At the PBEsol level, the band of the Si-O stretch of OH bonded to Si (one mode per cell) at the reacting site after the step O-H* + O-MoO2Cl* → (O)2MoO2* + HCl (earlier: MoO2Cl2 binds at O-H and loses Cl as HCl) on Si(100)-2×1 saturated with one OH and one H per dimer (OH groups aligned on one side of the row) (supercell cross-section 1.2 nm²) (remark: not checked against measurements; the product may have lower forms; rough, from few k-points) shows a total in-plane IR intensity per cell (both components added) of 57 km/mol.
At the PBEsol level, the band of the bend of OH bonded to Si (mixed with the antisymmetric Si-O stretch of OH bonded to Si; the 3rd highest in wavenumber of 3 such; one mode per cell) at the reacting site before the step O-H* + (O)2Hf(NEtMe)2* → (O)3Hf(NEtMe)* + HNEtMe (earlier: Hf(NEtMe)4 binds at O-H and loses NEtMe as HNEtMe, then the grafted group loses NEtMe as HNEtMe to another O-H) on a-SiO2 surface at a coverage of 4.1 OH/nm² (supercell cross-section 1.5 nm²) (remark: not checked against measurements; one small patch, and a learned potential made the glass; rough, from few k-points) shows a total in-plane IR intensity per cell (both components added) of 400 km/mol.
At the rev-vdW-DF2 level, the band of the Hf-F stretch of F bonded to Hf and Mo (mixed with the Mo-F stretch of F bonded to Hf and Mo; the 2nd highest in wavenumber of 3 such; one mode per cell) at the reacting site after the step MoF6 → MoF5* + F* on clean monoclinic HfO2(-111) surface (supercell cross-section 1.3 nm²) (remark: not checked against measurements; other bonds also changed, which the equation doesn't show; the product may have lower forms) shows an IR intensity per cell with the field normal to the surface of 6.5 km/mol.
At the rev-vdW-DF2 level, the band of the C-H stretch of CH bonded to two C and Ru (7 modes per cell) at the reacting site after the step RuCp2 → C10H9Ru* + H* (RuCp2 dissociates at a C-H bond of a ring) on adsorbate-free Ru(0001) (supercell cross-section 1.0 nm²) (remark: not checked against measurements; the product may have lower forms) shows an IR intensity per cell with the field normal to the surface of 4.2 km/mol.
According to r2SCAN+rVV10, the band of the rock of NH2 bonded to Si (mixed with the bend of CH bonded to two C and Ru; 2 modes per cell) at the reacting site after the step N-H* + Ru(EtCp)(dmpd) → N-Ru(EtCp)* + Hdmpd (dmpd = 2,4-dimethylpentadienyl) on β-Si3N4(0001) with NH2 and NH coverages of 6.0 and 6.0 nm⁻² (supercell cross-section 1.5 nm²) (remark: not checked against measurements; the product may have lower forms) has an IR intensity per cell with the field normal to the surface of 41 km/mol.
According to rev-vdW-DF2, the band of the umbrella of CH3 bonded to C (one mode per cell) at the reacting site after the step O-H* + ZnEt2 → O-ZnEt* + C2H6 on a-InGaZnO4 surface at a coverage of 6.9 OH/nm² (supercell cross-section 1.2 nm²) (remark: not checked against measurements; one small patch, and a learned potential made the glass; the product may have lower forms) has an IR intensity per cell with the field normal to the surface of 2.6 km/mol.